Calculated properties

1. ScV₄Ru₅ (P4/mmm, No. 123): r2SCAN cell volume per atom 13.9 Å3/atom
2. Li₂CoMn(PO₄)₂ (P2₁/m, No. 11): r2SCAN+U conduction-band density-of-states effective mass 16 m_e, Nc at 300 K 1.6e+21 per cm³, CB1–CB2 separation within the CBM spin channel 0.44 eV, valence-band hole effective mass 26 m_e, density-of-states mass md* for holes 14 m_e, effective DOS Nv (T = 300 K) 1.3e+21 per cm³